With PBEsol on HSE06 bands + SOC, we obtain for KSnSb (R3m) a μ_n (directional avg., T = 300 K) of 497.7 cm²/(V s), an electron mobility perpendicular to the c axis at 300 K of 617.6 cm²/(V s), a μ_n (∥ c, T = 300 K) of 258.1 cm²/(V s), a direction-averaged hole drift mobility at 300 K of 268.3 cm²/(V s), a μ_h in the basal plane at 300 K of 155.9 cm²/(V s) and a hole mobility parallel to c at T = 300 K of 493.1 cm²/(V s).

Calculations on InGaSSe (Cm) ((001) in-plane biaxial strain of -2.25%) with PBEsol on HSE06 bands + SOC yield a μ_n (directional avg., T = 300 K) of 95.91 cm²/(V s), a mean mobility of electrons parallel to the strained plane at T = 300 K of 105.6 cm²/(V s), an electron mobility perpendicular to the strained plane at 300 K of 76.49 cm²/(V s), a direction-averaged hole drift mobility at 300 K of 58.68 cm²/(V s), an average hole mobility in the strained plane at 300 K of 76.20 cm²/(V s) and a μ_h,⊥ (⊥ to strained plane, T = 300 K) of 23.63 cm²/(V s).